Calculations on the (110) surface of Na4PbO4 [Cmcm] with r²SCAN yield a surface energy of 0.47 J/m². Calculations on MnY3O6 [#2] with r2SCAN+U yield a density of 5.07 g/cm³ and an energy above competing phases of 44 meV/atom. Calculations on Os3MnLi [#19] with r²SCAN yield a formation energy of 0.14 eV per atom. Calculations on Ca3TiO5 [Pnma] with PET-MAD, harmonic, on a structure that the potential relaxed and DFT didn't yield a lowest optical phonon at Γ (negative if imaginary) by a learned potential of 56 cm⁻¹, a highest phonon at Γ without the LO shift by a learned potential of 829 cm⁻¹, a lowest phonon among the waves that double the cell (negative if imaginary) by a learned potential of 49 cm⁻¹, a most imaginary phonon (negative, or 0 if there is none) by a learned potential of 0 cm⁻¹, a top of the phonon spectrum by a learned potential of 840 cm⁻¹ and a mean phonon frequency by a learned potential of 330 cm⁻¹. With r²SCAN, we obtain for the (112) facet of AlMnN2 [#122] a surface energy of 1.63 J/m². With the RPA on the volume (on r2SCAN's orbitals), we obtain for TlTh3C [#221] a volume by the RPA of 26.71 Å³ per atom. With r2SCAN+rVV10, we obtain for HfGaSbO6 [#163] a magnetic moment of 0.00 μB per atom. With r²SCAN, we obtain for Cr2Ti4Ge5 [#72] a shear modulus of 93 GPa and a Young's modulus of 221 GPa. Calculations on ZnAgCoMoVSi [#6] with r²SCAN (remark: the magnetic order is undecided) yield a magnetic moment of 0.16 μB per atom. With r²SCAN, we obtain for PtSc [#166] a magnetic moment of 0.00 μB per atom. With r²SCAN, we obtain for CrNi2Ir [P4/nmm] a volume of 11.9 Å³ per atom. Calculations on ScSiBi4 [#63] with r2SCAN+rVV10 yield a magnetic moment of 0.00 μB per atom. Calculations on MoTaO [#31] with r²SCAN yield a volume of 13.7 Å³ per atom. With r2SCAN+rVV10, we obtain for ErH6B [#147] a formation energy of -0.42 eV per atom. Calculations on Be2AsN3 [Cmc21] with r2SCAN+rVV10 yield a magnetic moment of 0.00 μB per atom. With r2SCAN+rVV10, we obtain for TiHfSbSe6 [#12] a density of 5.98 g/cm³, an energy above competing phases of 36 meV/atom and a cohesive energy of 4.40 eV/atom. Calculations on GaZn2MgN3 [#160] with r²SCAN yield a density of 5.39 g/cm³, an energy above competing phases of 40 meV/atom and a cohesive energy of 3.52 eV/atom. Calculations on Al2Ni2Si [#164] with r²SCAN yield a bulk modulus of 164 GPa. With r²SCAN, we obtain for PtSrAs [#194] a magnetic moment of 0.00 μB per atom. With HSEsol, we obtain for BaSb2Te4 [#166] a volume of 34.3 Å³ per atom. Calculations on Zn3Sb2P4 [#14] (NSP calculation) with r2SCAN+rVV10 yield a computed least direct gap of 0.85 eV. With r2SCAN+rVV10, we obtain for Zn2SnO6C [#1] a formation energy of -1.66 eV per atom. With r²SCAN, we obtain for PtNi3Fe4Si16 [#123] an energy above competing phases of 40 meV/atom and a states at Fermi level of 0.33 per eV per atom. With r2SCAN+U, we obtain for CsLaFe12O20 [F23] a volume of 15.3 Å³ per atom.